Sr2RuTaO6 in P4/mmm, +0.8% biaxial strain in the (001) plane
functional: SCAN
density of states N(E) averaged over approximately E_F ± 0.2 eV: 0.197 states/eV per atom
spin polarization near E_F: -83.43 %
maximum local spin moment: 0.780 μB